DFT results

Formula & System & Theory & Shortest C(adsorbate)-Ru(surface) bond length [Å] \\
\hline
butanal adsorbed on Ru(0001), with a quarter layer of O in hcp hollows (2×2) & coverage 0.99 per nm², intact & rev-vdW-DF2 & 2.15 \\